First-principles data

Formula & Space group & System & Functional & Remark & Result & lab value \\
\hline
Re$_{3}$Fe (112) & I4/mmm & - & r2SCAN & on (112), with the saddle 0.10 eV below the gas & barrier to splitting gaseous NH3 in r2SCAN 0.00 eV & - \\
KGd$_{2}$CuSe$_{4}$ & Cmcm & - & r2SCAN+rVV10 & - & net magnetic moment 0.0 μB/atom & - \\
BaSrGaTaO$_{6}$ & F$\bar{4}$3m & - & r2SCAN & - & shear modulus 99 GPa; Young's modulus 250 GPa & - \\
ZnNi$_{8}$Co$_{3}$(PO$_{4}$)$_{8}$ & P1 & - & r2SCAN+U & - & formation energy -2.0 eV/atom & - \\
Ca5Si2N6 & C2/m & - & r2SCAN+rVV10 & - & density 3.11 g/cm³; energy above competing phases -32 meV/atom; cohesive energy 5.21 eV/atom & - \\
SiSe & Cmc2$_{1}$ & - & an optimally tuned hybrid (PBE-based, with a spin-orbit correction) & - & theoretical excess of the least direct gap over the band gap, by the optimally tuned hybrid 0.07 eV & - \\
Mg$_{4}$CdTe$_{5}$ (01$\bar{1}$1) & P3m1 & - & r2SCAN & perhaps lowered by a distortion & surface energy 0.4 J/m2 & - \\
Ba$_{2}$BiNbO$_{6}$ & R$\bar{3}$ & - & an optimally tuned hybrid (PBE-based) & - & tuned share of exact exchange at short range 20.5 %; spread of the Wannier function that it's tuned on 1.48 Å² & - \\
Ti$_{4}$ON (101) & I4$_{1}$md & - & r2SCAN & - & adsorption energy of whole H2 in r2SCAN -0.32 eV & - \\
rock-salt CdO & - & - & HSE06 with spin-orbit coupling & - & theoretical band gap 0.9 eV & optical gap 2.2 eV \\
In$_{2}$S$_{5}$ (001) & P2$_{1}$/c & - & r2SCAN & - & surface energy 0.0 J/m2 & - \\
CdVO$_{3}$Cl & Pnma & - & r2SCAN+rVV10, without spin-orbit coupling, over all directions & - & mean electron effective mass 7.94 m_e & - \\
SrSn$_{3}$Te$_{4}$ (01$\bar{1}$8) & R$\bar{3}$m & - & r2SCAN+rVV10 & - & ionization energy 4.3 eV & - \\
TlSmS$_{2}$ & R$\bar{3}$m & against: water & G0W0 from r2SCAN & 4f levels left out & theoretical band gap by G0W0 2.75 eV & - \\
CeNi & Cmcm & - & r2SCAN & - & density 8.05 g/cm³; cohesive energy 4.58 eV/atom; states at Fermi level 1.927 per eV per atom & - \\
RbHfTiN$_{3}$ & Cmcm & - & r2SCAN & - & bulk modulus 160 GPa & - \\